Simulation summary

compound, symmetry, system, method, result
tetragonal NdNiSb2 (101), "P4/nmm, #129", -, "learned potential, on a structure that it relaxed and DFT didn't", "ΔE_ads of H* (MLFF energy, MLFF-optimised geometry) -0.60 eV; E_ads(CH3) from MLIP relaxation 0.27 eV; hydrogen adsorption energy minus CH3 adsorption energy, relaxed and evaluated with a machine-learning interatomic potential -0.87 eV"
IrGa3, Cmcm, (111) surface, "learned potential, on a structure that it relaxed and DFT didn't", "ΔE_ads of H* (MLFF energy, MLFF-optimised geometry) -0.34 eV; ΔE_ads of O* (MLFF energy, MLFF-optimised geometry) -0.07 eV; adsorption energy of H relative to that of O from a machine-learned potential (structures relaxed with the same potential) -0.26 eV"
tetragonal ZrAsP (001), "P4/nmm, #129", -, "learned potential, on a structure that it relaxed and DFT didn't", "ΔE_ads of H* (MLFF energy, MLFF-optimised geometry) -0.39 eV; E_ads(OH) from MLIP relaxation 0.22 eV; hydrogen adsorption energy minus OH adsorption energy, relaxed and evaluated with a machine-learning interatomic potential -0.61 eV"
tetragonal PrIr2P2 (100), "P4/nmm, #129", -, "learned potential, on a structure that it relaxed and DFT didn't", "ΔE_ads of H* (MLFF energy, MLFF-optimised geometry) -0.68 eV; E_ads(CH3) from MLIP relaxation 0.06 eV; hydrogen adsorption energy minus CH3 adsorption energy, relaxed and evaluated with a machine-learning interatomic potential -0.74 eV"
monoclinic W3ReGeAs5 (100), "Cm, #8", -, "PET-MAD, on a structure that it relaxed and DFT didn't", "ΔE_ads of H* (MLFF energy, MLFF-optimised geometry) -0.24 eV; ΔE_ads of S* (MLFF energy, MLFF-optimised geometry) -1.24 eV; adsorption energy of H relative to that of S from a machine-learned potential (structures relaxed with the same potential) 0.99 eV"
cubic MgCuSn (111), "F-43m, #216", -, "learned potential, on a structure that it relaxed and DFT didn't", "ΔE_ads of H* (MLFF energy, MLFF-optimised geometry) -0.31 eV"
hexagonal PtPb3 (10-10), "P63/mcm, #193", -, "PET-MAD, on a structure that it relaxed and DFT didn't", "ΔE_ads of H* (MLFF energy, MLFF-optimised geometry) 0.15 eV"
ZrNi2P2, P-3m1, (0001) surface, "learned potential, on a structure that it relaxed and DFT didn't", "ΔE_ads of H* (MLFF energy, MLFF-optimised geometry) 0.19 eV; E_ads(OH) from MLIP relaxation 0.57 eV; hydrogen adsorption energy minus OH adsorption energy, relaxed and evaluated with a machine-learning interatomic potential -0.39 eV"
orthorhombic V3CrB4 (001), "Amm2, #38", -, "learned potential, on a structure that it relaxed and DFT didn't", "ΔE_ads of H* (MLFF energy, MLFF-optimised geometry) -0.58 eV; E_ads(OH) from MLIP relaxation -1.49 eV; hydrogen adsorption energy minus OH adsorption energy, relaxed and evaluated with a machine-learning interatomic potential 0.91 eV"
tetragonal NdNi2SnSb (100), "P4/nmm, #129", -, "learned potential, on a structure that it relaxed and DFT didn't", "ΔE_ads of H* (MLFF energy, MLFF-optimised geometry) -0.72 eV; E_ads(CH3) from MLIP relaxation 0.17 eV; hydrogen adsorption energy minus CH3 adsorption energy, relaxed and evaluated with a machine-learning interatomic potential -0.89 eV"
trigonal NiBi2 (0001), "P-3m1, #164", -, "PET-MAD, on a structure that it relaxed and DFT didn't", "ΔE_ads of H* (MLFF energy, MLFF-optimised geometry) 0.19 eV; E_ads(CO) from MLIP relaxation -0.46 eV; hydrogen adsorption energy minus CO adsorption energy, relaxed and evaluated with a machine-learning interatomic potential 0.65 eV"
orthorhombic YNiGe2 (131), "Cmcm, #63", -, "learned potential, on a structure that it relaxed and DFT didn't", "ΔE_ads of H* (MLFF energy, MLFF-optimised geometry) -0.06 eV; ΔE_ads of C* (MLFF energy, MLFF-optimised geometry) 3.11 eV; E_ads(CH3) from MLIP relaxation 0.63 eV"
NbRhSb, Pnma, (100) surface, "PET-MAD, on a structure that it relaxed and DFT didn't", "ΔE_ads of H* (MLFF energy, MLFF-optimised geometry) -0.10 eV; E_ads(CO) from MLIP relaxation -1.49 eV; hydrogen adsorption energy minus CO adsorption energy, relaxed and evaluated with a machine-learning interatomic potential 1.40 eV"
cubic NiIn2 (111), "Fm-3m, #225", -, "PET-MAD, on a structure that it relaxed and DFT didn't", "ΔE_ads of H* (MLFF energy, MLFF-optimised geometry) -0.35 eV; E_ads(CO) from MLIP relaxation -1.49 eV; hydrogen adsorption energy minus CO adsorption energy, relaxed and evaluated with a machine-learning interatomic potential 1.14 eV"
cubic NiGe2 (111), "Fm-3m, #225", -, "learned potential, on a structure that it relaxed and DFT didn't", "ΔE_ads of H* (MLFF energy, MLFF-optimised geometry) 0.25 eV; E_ads(CO) from MLIP relaxation -0.27 eV; hydrogen adsorption energy minus CO adsorption energy, relaxed and evaluated with a machine-learning interatomic potential 0.51 eV"
hexagonal Pd2As (11-21), -, -, "PET-MAD, on a structure that it relaxed and DFT didn't", "ΔE_ads of H* (MLFF energy, MLFF-optimised geometry) -0.29 eV; ΔE_ads of S* (MLFF energy, MLFF-optimised geometry) -0.66 eV; adsorption energy of H relative to that of S from a machine-learned potential (structures relaxed with the same potential) 0.37 eV"